DFT results

We ran r2SCAN on Sc2Pd3Al intermetallic [P-3m1] and found that its average Bader volume of Sc is 10.3 Å³, its average Bader volume of Pd is 22.9 Å³ and its average Bader volume of Al is 10.4 Å³.

When GdCmV2O8 [I-4m2] is calculated with r2SCAN, the gadolinium 5d occupation number per atom is 1.1, the Gd 5d-band center vs. VBM (occupied states) is -3.28 eV, the gadolinium 4f occupation number per atom is 7.1, the Gd 4f-band center vs. VBM (occupied states) is -2.78 eV, the number of electrons in occupied 6d states per curium atom is 1.1 and the center of gravity of occupied Cm 6d states relative to the valence band edge E_v is -3.31 eV.

We ran r2SCAN+rVV10 on C10H18 [P21/c] and found that its C–H nearest-neighbor distance is 1.08 Å.

We ran HSE06 on Zr3Cu4Si4 (zirconium copper silicide) [Immm] and found that its calculated electronic band gap is 0.00 eV.

We ran r2SCAN on Ni2PdAl3 intermetallic [P4/mmm] and found that its rigidity modulus is 74.3 GPa, its Young's modulus is 195 GPa, its Poisson's ratio σ is 0.31, its calculated density is 6.71 g/cc, its bulk modulus of elasticity is 175 GPa and its elastic anisotropy (universal index) is 1.6.

We ran r2SCAN on YCr2C2 (yttrium chromium carbide) [Fddd] and found that its yttrium 4d occupation number per atom is 2.0, its chromium 3d occupation number per atom is 5.0, its normalized first moment of the occupied Cr 3d projected density of states about E_F is -2.62 eV, its carbon 2p occupation number per atom is 3.3 and its normalized first moment of the occupied C 2p projected density of states about E_F is -3.98 eV.

When LaMgIr intermetallic [Pnma] is calculated with r2SCAN, the bulk elastic modulus is 83 GPa.

We ran r2SCAN on Ru2Zn3Sn2 intermetallic [Pnma] and found that its rigidity modulus is 67.9 GPa, its Young's modulus is 174 GPa, its Poisson's ratio σ is 0.28, its calculated density is 9.03 g/cc, its bulk modulus of elasticity is 131 GPa and its elastic anisotropy (universal index) is 0.13.